Computed values

FeGa(AsO4)2 [C2/m], neutral O vacancy by r2SCAN+U → change of the net moment by a vacancy 0.00 μB
K3CuGeSi3 [Pmn2_1, #31], neutral Cu vacancy (V_{Cu}) by r2SCAN → change of the net moment by a vacancy 0.00 μB
Pd4Pt4Ga [I4/mmm, #139], neutral Pt vacancy (V_{Pt}) by r2SCAN → change of the net moment by a vacancy 0.00 μB
NaTiSi2O6 [C2/c], neutral O vacancy by r2SCAN → change of the net moment by a vacancy 0.00 μB
HgCd3Ta4O14 [R-3m], neutral O vacancy by HSE06 → change of the net moment by a vacancy 0.00 μB
Na2Mo3Se4 [P-1, #2], neutral Se vacancy (V_{Se}) by r2SCANh → change of the net moment by a vacancy 0.00 μB
In2VO4(AsO4) [Pmmn], neutral O vacancy by r2SCAN → change of the net moment by a vacancy 0.00 μB
Pd8Zn2Se [P4/mmm, #123], neutral Se vacancy (V_{Se}) by r2SCAN → change of the net moment by a vacancy 0.00 μB
CuGeSi3As3 [Pmn2_1, #31], neutral Cu vacancy (V_{Cu}) by r2SCAN → change of the net moment by a vacancy 0.00 μB
Ba4As2Se [I-42d], neutral Se vacancy by r2SCANh → change of the net moment by a vacancy 0.00 μB
Li11Mg2Ga5Al6O24 [P1], neutral Ga vacancy by r2SCAN → change of the net moment by a vacancy 1 μB
CsWS3 [Immm, #71], neutral W vacancy (V_{W}) by r2SCAN+rVV10 → change of the net moment by a vacancy 0.00 μB
LiNi15Th16N32 [I4/m, #87], neutral N vacancy (V_{N}) by r2SCAN → change of the net moment by a vacancy 0.00 μB
FeAl3Si2 [Pbcn], neutral Fe vacancy by r2SCAN → change of the net moment by a vacancy 0.00 μB
BaHgSe2 [Pca21], neutral Hg vacancy by r2SCAN+rVV10 → change of the net moment by a vacancy 0.00 μB
Sr3Ag2As3 [Cmcm, #63], neutral Ag vacancy (V_{Ag}) by r2SCAN → change of the net moment by a vacancy 0.00 μB
Li3Ga3As4O12 [P21212], neutral Ga vacancy by r2SCAN → change of the net moment by a vacancy 1 μB
LaFe2AsN [Cmcm, #63], neutral N vacancy (V_{N}) by r2SCAN → change of the net moment by a vacancy 0.00 μB
CaCrTeO6 [P-31c, #163], neutral Te vacancy (V_{Te}) by r2SCAN → change of the net moment by a vacancy 2 μB
AlAmN2 [Fdd2, #43], neutral Al vacancy (V_{Al}) by r2SCAN → change of the net moment by a vacancy -3 μB
V2W10N13 [Pmm2], neutral N vacancy by r2SCAN → change of the net moment by a vacancy 0.36 μB
Sc6Al4B9 [P3m1, #156], neutral Al vacancy (V_{Al}) by r2SCAN → change of the net moment by a vacancy 0.00 μB
TaO(AsO4) [P21/c], neutral O vacancy by r2SCAN → change of the net moment by a vacancy 0.00 μB
ZnTi2N3 [R3m, #160], neutral Zn vacancy (V_{Zn}) by r2SCAN → change of the net moment by a vacancy 0.00 μB
Ag3PSe4 [Pmn2_1, #31], neutral Ag vacancy (V_{Ag}) by r2SCAN → change of the net moment by a vacancy 0.00 μB
La11Al12O35 [Amm2, #38], neutral O vacancy (V_{O}) by r2SCAN → change of the net moment by a vacancy 0.00 μB
Hf2GeN [P6_3/mmc, #194], neutral Ge vacancy (V_{Ge}) by r2SCAN → change of the net moment by a vacancy 0.00 μB
MnTa3O6 [Immm, #71], neutral O vacancy (V_{O}) by r2SCAN → change of the net moment by a vacancy 0.28 μB
Sc3Mo4N8 [P6_3/mmc, #194], neutral N vacancy (V_{N}) by r2SCAN → change of the net moment by a vacancy 0.00 μB
VO2(B) [C2/m], neutral O vacancy by r2SCAN → change of the net moment by a vacancy 2 μB
Ba4Te3Br [I4/mmm, #139], neutral Br vacancy (V_{Br}) by r2SCAN+rVV10 → change of the net moment by a vacancy 0.00 μB
Ba2HgSe2 [P42/mcm], neutral Se vacancy by r2SCAN+rVV10 → change of the net moment by a vacancy 1.19 μB